DFT results

beta-CsCl (001), 3.4 Å film; PBEsol; ionisation energy 5.68 eV; vs measured: CsCl (Pm-3m): ionisation energy 7.71 eV (photoelectric threshold)
WSSe in R3m, 2D slab, 4 layers; WC (remark: doubtful); ionisation energy 3.59 eV
ordered In0.5Ga0.5N, (11-20) thin film, about 8 Å thick (on the ordered crystal's own axes), with As for the outermost In; PBE0@PBE; ionisation energy 6.06 eV
Sb6SSe4Te4, 2D slab; HSE06 (remark: doubtful); ionisation energy 5.50 eV